Computed values

- MgCoF6 (R-3): hybrid DFT (HSE06) calculated band gap 3.68 eV
- BeHgSe2 (#122): GW (G0W0 from r²SCAN) calculated band gap 2.08 eV
- SnNiMg14 (#187): DFT (r2SCAN) calculated band gap 0.00 eV
- BaCaGeO4 (P21/m): hybrid DFT (HSE06) calculated band gap 5.47 eV
- BiCs2Br5 (#62): hybrid DFT (HSE06) calculated band gap 3.88 eV
- Y2Se2S (#63): hybrid DFT (HSE06) calculated band gap 1.30 eV
- AgCu6Pt5 (#65): DFT (r2SCAN) calculated band gap 0.00 eV
- C4H6AgN3O5 (#62): hybrid DFT (HSE06) calculated band gap 4.21 eV
- SrTeSe2 (#6): hybrid DFT (HSE06) calculated band gap 0.00 eV
- TcCsF8 (#129): hybrid DFT (HSE06) calculated band gap 2.62 eV
- C6H6BrN5 (P21): hybrid DFT (HSE06) calculated band gap 3.26 eV
- PbOHCl (#62): hybrid DFT (HSE06) calculated band gap 4.44 eV
- Ti2Rb6O7 (#14): DFT (r2SCAN) calculated band gap 3.91 eV
- ThK2Ge2O6 (#12): hybrid DFT (HSE06) calculated band gap 5.30 eV
- NbCoBaO5 (#15): hybrid DFT (HSE06) calculated band gap 2.66 eV
- Ra2PbCeO6 (R-3): DFT (r2SCAN) calculated band gap 2.50 eV